Calculated properties

Formula	Case	Theory	Remark	Net Ir growth per cycle (100 °C) [atoms/nm²]	Net Ir growth per cycle (200 °C) [atoms/nm²]	Net Ir growth per cycle (300 °C) [atoms/nm²]
thermal ALD of Ir on Ir(100) using sequential pulses of CpIr(C2H4)2, O3 and H2	doses: 10 Pa for 2 s then 100 Pa for 10 s then 100 Pa for 10 s, with 5 s purges	a mean-field microkinetic model on optB88-vdW//rev-vdW-DF2 (worse than guessing on published processes)	this model missed its lab check; the model has no sink for the precursor's carbon, so any that stays limits growth; self-limited growth	1.8	2.0	1.8